Computed values

When Rh₆NbV (space group P4/mmm) is calculated with HSEsol, the D(E) averaged from about 0.2 eV below to about 0.2 eV above EF is 0.350 states/eV per atom.
When chalcopyrite TlCuTe₂ (-1.5% biaxial strain in the (001) plane, other dimensions held) is calculated with r²SCAN+SOC, the D(E) averaged from about 0.2 eV below to about 0.2 eV above EF is 0.073 states/eV per atom, the total energy per atom referenced to zero strain is 4.480 meV/atom and the mean in-plane stress (negative in compression) is -1.552 GPa.
We ran GGA-PBEsol on δ-Ni₂Al₃ (-1% uniaxial strain along [11-20]) and found that its D(E) averaged from about 0.2 eV below to about 0.2 eV above EF is 0.259 states/eV per atom, its total energy per atom referenced to zero strain is 0.935 meV/atom and its uniaxial stress σ (positive in tension) is -2.221 GPa.
When InTiSc₂O (space group P4/mmm) is calculated with r²SCAN+D3(BJ), the D(E) averaged from about 0.2 eV below to about 0.2 eV above EF is 0.662 states/eV per atom, the spin polarization near EF is 6.23 % and the largest local magnetic moment (spin contribution) is 0.729 Bohr magnetons.
When GaAlNi₂ (space group P4/mmm) (on the lattice of Pd2AlGa) is calculated with LDA, the D(E) averaged from about 0.2 eV below to about 0.2 eV above EF is 0.490 states/eV per atom, the average vF is 6.253 10⁵ m/s and the largest local magnetic moment (spin contribution) is 0.000 Bohr magnetons.
When ZnIr₂Zr (space group Fm3̄m) (on the lattice of ZrCu2Zn) is calculated with optB88-vdW, the D(E) averaged from about 0.2 eV below to about 0.2 eV above EF is 0.129 states/eV per atom.
We ran WC on HfAsBi (space group P4/nmm) and found that its D(E) averaged from about 0.2 eV below to about 0.2 eV above EF is 0.238 states/eV per atom.
We ran HSE03 on Cr₂FeS₄ (space group C2/m) (at 12 GPa) and found that its D(E) averaged from about 0.2 eV below to about 0.2 eV above EF is 0.206 states/eV per atom.
When Al₄Ni (space group R3̄m) is calculated with AM05, the D(E) averaged from about 0.2 eV below to about 0.2 eV above EF is 0.417 states/eV per atom.
When L12 FePd3 (space group Pm-3m) (+3% biaxial strain in the (110) plane) is calculated with WC, the D(E) averaged from about 0.2 eV below to about 0.2 eV above EF is 0.904 states/eV per atom, the average vF is 2.930 10⁵ m/s, the spin polarization near EF is -48.43 % and the largest local magnetic moment (spin contribution) is 3.345 Bohr magnetons. In experiments on unstrained FePd3 (Pm-3m), the ordered moment is 3 μB (for Fe, atomically ordered, neutron diffraction).
When CuAuBa₂ (space group R3m) (-1.2% uniaxial strain along [1-100]) is calculated with r²SCAN+SOC, the D(E) averaged from about 0.2 eV below to about 0.2 eV above EF is 0.667 states/eV per atom and the average vF is 3.379 10⁵ m/s.
We ran GGA-PBEsol on Ru₂GaV (space group P4/mmm) and found that its D(E) averaged from about 0.2 eV below to about 0.2 eV above EF is 0.442 states/eV per atom, its average vF is 3.551 10⁵ m/s, its shear modulus (VRH average) is 107.9 GPa, its Young's modulus (Voigt–Reuss–Hill average) is 284.3 GPa, its elastic stiffness constant C11 is 373.6 GPa and its elastic stiffness constant C12 is 215.0 GPa.
We ran HSE on Co₅IrTa₂ (space group Amm2) and found that its D(E) averaged from about 0.2 eV below to about 0.2 eV above EF is 0.367 states/eV per atom.
When Mg4RhCu3 (space group P4/mmm) is calculated with HSE, the D(E) averaged from about 0.2 eV below to about 0.2 eV above EF is 0.369 states/eV per atom.
When Ta₂GeC (space group P6₃/mmc) is calculated with r²SCAN+SOC, the D(E) averaged from about 0.2 eV below to about 0.2 eV above EF is 0.274 states/eV per atom.
We ran SCAN on Pt₆WV (space group P6̄m2) and found that its D(E) averaged from about 0.2 eV below to about 0.2 eV above EF is 0.552 states/eV per atom.
When CaMg (space group Pm-3m) is calculated with GGA-PBEsol, the D(E) averaged from about 0.2 eV below to about 0.2 eV above EF is 0.899 states/eV per atom, the average vF is 5.506 10⁵ m/s, the ħω_p (directional average) is 5.613 eV and the ρ × λ (directional average) is 10.76 10⁻¹⁶ Ω m².
When BaMgAlSn2 (space group I-4m2) (+2.25% shear strain between [001] and [100]) is calculated with TPSS, the D(E) averaged from about 0.2 eV below to about 0.2 eV above EF is 0.396 states/eV per atom.
When SnAgTi (space group F4̄3m) is calculated with GGA-PBEsol (remark: not the ground state), the D(E) averaged from about 0.2 eV below to about 0.2 eV above EF is 1.361 states/eV per atom, the average vF is 1.785 10⁵ m/s, the spin polarization near EF is 58.52 %, the shear modulus (VRH average) is 27.55 GPa, the Young's modulus (Voigt–Reuss–Hill average) is 75.68 GPa and the elastic stiffness constant C11 is 118.8 GPa.
When cubic perovskite BaRuO3 (space group Pm-3m) is calculated with r²SCAN (remark: doubtful), the D(E) averaged from about 0.2 eV below to about 0.2 eV above EF is 0.253 states/eV per atom and the largest local magnetic moment (spin contribution) is 1.308 Bohr magnetons.
We ran LDA on TaMoCuPt (space group Pmmm) and found that its D(E) averaged from about 0.2 eV below to about 0.2 eV above EF is 0.928 states/eV per atom and its average vF is 3.799 10⁵ m/s.
When Nb7Au (space group P4/mmm) (at 16 GPa) is calculated with LDA (VWN), the D(E) averaged from about 0.2 eV below to about 0.2 eV above EF is 0.847 states/eV per atom.
We ran PBEsol+SOC on PtTe (space group P6₃/mmc) and found that its D(E) averaged from about 0.2 eV below to about 0.2 eV above EF is 0.577 states/eV per atom.
We ran rVV10 on Sn₂S₃Te (space group P3m1) and found that its D(E) averaged from about 0.2 eV below to about 0.2 eV above EF is 0.283 states/eV per atom.